Computed values

r²SCAN predicts that Sr2Rh2Al3 (C2/m) has an unscreened Drude plasma energy of 3.45 eV, a smallest eigenvalue of the unscreened plasma frequency tensor of 2.52 eV, a first (lowest) plasmon energy of 13.40 eV, a plasmonic quality factor −ε1/ε2 at 633 nm of 0.19, a solar absorptance of an opaque sample of 43 % and a VLT (10 nm film) of 39 %.

r²SCAN+rVV10 predicts that Sr10Bi4O3 (I4/mmm) has an unscreened Drude plasma energy of 2.22 eV, a smallest eigenvalue of the unscreened plasma frequency tensor of 0.96 eV, a first (lowest) plasmon energy of 1.46 eV, a spectral width of the transmission window above the plasmon of 0.00 eV, a solar absorptance of an opaque sample of 68 % and a VLT (10 nm film) of 75 %.

r²SCAN+rVV10 predicts that Ce2AmBi3 (P-3m1) has an unscreened Drude plasma energy of 1.72 eV, a smallest eigenvalue of the unscreened plasma frequency tensor of 1.32 eV, a first (lowest) plasmon energy of 9.98 eV, a solar absorptance of an opaque sample of 61 %, a VLT (10 nm film) of 37 % and a hyperbolic bandwidth of 0.00 eV.

r²SCAN predicts that Ho4Rh7Ge6 (Im-3m) has an unscreened Drude plasma energy of 2.84 eV, a first (lowest) plasmon energy of 17.01 eV, a solar absorptance of an opaque sample of 47 %, a VLT (10 nm film) of 19 % and an average interband ε₂ between 800 and 2500 nm of 24.

r²SCAN predicts that NiCu5 (C2/m) has an unscreened Drude plasma energy of 6.93 eV, a smallest eigenvalue of the unscreened plasma frequency tensor of 6.88 eV, a first (lowest) plasmon energy of 10.55 eV, a plasmonic quality factor −ε1/ε2 at 633 nm of 0.73, a solar absorptance of an opaque sample of 29 % and a VLT (10 nm film) of 28 %.

r²SCAN predicts that MoMnGaC (P-6m2) has an unscreened Drude plasma energy of 2.84 eV, a smallest eigenvalue of the unscreened plasma frequency tensor of 2.27 eV, a first (lowest) plasmon energy of 20.29 eV, a solar absorptance of an opaque sample of 45 %, a VLT (10 nm film) of 28 % and a hyperbolic bandwidth of 0.00 eV.

r²SCAN gives Hf7Co2As2 (Imm2) an unscreened Drude plasma energy of 3.03 eV, a smallest eigenvalue of the unscreened plasma frequency tensor of 1.24 eV, a first (lowest) plasmon energy of 18.75 eV, a solar absorptance of an opaque sample of 47 %, a VLT (10 nm film) of 25 % and a hyperbolic bandwidth of 0.00 eV.

r²SCAN predicts that ScPt (Cmcm) has an unscreened Drude plasma energy of 4.33 eV, a smallest eigenvalue of the unscreened plasma frequency tensor of 2.69 eV, a first (lowest) plasmon energy of 12.14 eV, a plasmonic quality factor −ε1/ε2 at 633 nm of 0.37, a solar absorptance of an opaque sample of 40 % and a VLT (10 nm film) of 31 %.

r²SCAN predicts that LaNiSi3 (I4mm) has an unscreened Drude plasma energy of 4.54 eV, a smallest eigenvalue of the unscreened plasma frequency tensor of 2.48 eV, a first (lowest) plasmon energy of 15.85 eV, a solar absorptance of an opaque sample of 41 %, a VLT (10 nm film) of 18 % and a hyperbolic bandwidth of 0.00 eV.

r²SCAN predicts that La2Ir4InSi3 (P-4m2) has an unscreened Drude plasma energy of 3.84 eV, a smallest eigenvalue of the unscreened plasma frequency tensor of 3.06 eV, a first (lowest) plasmon energy of 16.06 eV, a solar absorptance of an opaque sample of 46 %, a VLT (10 nm film) of 26 % and a hyperbolic bandwidth of 0.00 eV.

r²SCAN gives MgPt3B (C2) an unscreened Drude plasma energy of 2.86 eV, a smallest eigenvalue of the unscreened plasma frequency tensor of 2.46 eV, a first (lowest) plasmon energy of 17.16 eV, a plasmonic quality factor −ε1/ε2 at 633 nm of 0.04, a solar absorptance of an opaque sample of 42 % and a VLT (10 nm film) of 23 %.

r²SCAN gives Pr5Co2B6 (R-3m) an unscreened Drude plasma energy of 1.90 eV, a smallest eigenvalue of the unscreened plasma frequency tensor of 1.03 eV, a first (lowest) plasmon energy of 14.75 eV, a solar absorptance of an opaque sample of 46 %, a VLT (10 nm film) of 15 % and a hyperbolic bandwidth of 0.00 eV.

r²SCAN gives Ni2RhZn3 (Cmmm) an unscreened Drude plasma energy of 5.02 eV, a smallest eigenvalue of the unscreened plasma frequency tensor of 4.52 eV, a first (lowest) plasmon energy of 13.95 eV, a plasmonic quality factor −ε1/ε2 at 633 nm of 0.31, a solar absorptance of an opaque sample of 39 % and a VLT (10 nm film) of 27 %.

r²SCAN predicts that Y2Pd4GaSi3 (P-4m2) has an unscreened Drude plasma energy of 4.93 eV, a smallest eigenvalue of the unscreened plasma frequency tensor of 3.73 eV, a first (lowest) plasmon energy of 15.45 eV, a plasmonic quality factor −ε1/ε2 at 633 nm of 0.36, a solar absorptance of an opaque sample of 37 % and a VLT (10 nm film) of 37 %.

r²SCAN gives Mg5In (Cm) an unscreened Drude plasma energy of 6.78 eV, a smallest eigenvalue of the unscreened plasma frequency tensor of 6.33 eV, a first (lowest) plasmon energy of 11.14 eV, a plasmonic quality factor −ε1/ε2 at 633 nm of 2.7, a solar absorptance of an opaque sample of 11 % and a VLT (10 nm film) of 20 %.

r²SCAN gives YPd7Sb2 (I4/mmm) an unscreened Drude plasma energy of 4.19 eV, a smallest eigenvalue of the unscreened plasma frequency tensor of 4.11 eV, a plasmonic quality factor −ε1/ε2 at 633 nm of 0.04, a solar absorptance of an opaque sample of 43 %, a VLT (10 nm film) of 21 % and a hyperbolic bandwidth of 0.00 eV.